Simulation summary

Crystal, Space group, Theory, Result
ZnHg2PbTe4, P-4m2, PBEsol, formation energy per atom -0.16 eV atom⁻¹
Ta2Pt9Ni, P4/mmm, PBEsol, mean atomic volume 15.0 Å3/atom
ZrGa2F8, C2/m, HSE06, average distance from the Zr site to its 6 nearest neighbors 2.017 Å
Cd3BeSeTe3, Amm2, TASK, electron effective mass 0.17 m0